Q: What does PET-MAD-S 1.6 (machine-learned potential) give for RhPt3 [Pmmm]?
A: The formation energy is 0.0 eV/atom.

Task: estimate the r2SCAN+rVV10 result for BaZrN2 [I-42d] (remark: doubtful: it includes the strain energy of another functional's geometry).
Answer: formation energy -1.6 eV/atom

Task: estimate the r²SCAN result for InGa5Sb6 [R3].
Answer: formation energy -0.2 eV/atom

Task: estimate the GGA-PBEsol result for SrCa2CuN [P4/mmm].
Answer: formation energy -0.4 eV/atom

Q: What does optB88-vdW give for HfZrAuZn [P4mm]?
A: The formation energy is -0.4 eV/atom.

Q: What does GGA-PBEsol give for In5As3SO2 [Pmm2]?
A: The formation energy is -0.5 eV/atom.

Q: What does WC give for Na2YAgI6 [R3]?
A: The formation energy is -1.3 eV/atom.

Q: What does PET-OMat-S (machine-learned potential) give for CdIn2Se4 [I422]?
A: The formation energy is -0.4 eV/atom.

Q: What does PET-OMat-S (machine-learned potential) give for GaAl3As2PSb [Cm]?
A: The formation energy is -0.4 eV/atom.

Q: What does r²SCAN give for SrAlAuS3 [Cmcm]?
A: The formation energy is -1.2 eV/atom.

Task: estimate the GGA-PBEsol result for Cd2AgGaTe4 [I-42m].
Answer: formation energy -0.3 eV/atom

Q: What does LDA+SOC give for CsKGeCl6 [F-43m]?
A: The formation energy is -1.6 eV/atom.

Task: estimate the RPA@r2SCAN result for Sc2ZnO4 [R3m].
Answer: formation energy -3.1 eV/atom

Q: What does GGA-PBEsol give for TiNbZn2 [P4/mmm]?
A: The formation energy is -0.2 eV/atom.

Task: estimate the LDA result for TiCu2Ag [P4mm] (remark: doubtful: it includes the strain energy of another functional's geometry).
Answer: formation energy 0.0 eV/atom

Task: estimate the r²SCAN result for NaIn2GaCl4 [P2/m].
Answer: formation energy -1.1 eV/atom

Q: What does optB88-vdW give for PdSnIn2 [Cmmm]?
A: The formation energy is -0.1 eV/atom.

Task: estimate the optB88-vdW result for MgInAlO4 [Imma] (remark: doubtful: it includes the strain energy of another functional's geometry).
Answer: formation energy -2.6 eV/atom

Q: What does GGA-PBEsol give for BaO3 [Aea2]?
A: The formation energy is -1.5 eV/atom.

Q: What does GGA-PBEsol give for CuAu-ordered CuGaS2?
A: The formation energy is -0.6 eV/atom.

Q: What does PET-MAD-S 1.6 (machine-learned potential) give for Mg3Zn3S2Se2Te2 [P1]?
A: The formation energy is -1.1 eV/atom.

Task: estimate the r²SCAN result for LiIn2PS2 [I-4m2].
Answer: formation energy -0.9 eV/atom

Task: estimate the HSE result for SrNiZnGe2 [I4mm].
Answer: formation energy -0.4 eV/atom

Task: estimate the OFR2 result for InB3Sb4 [Cm].
Answer: formation energy 0.4 eV/atom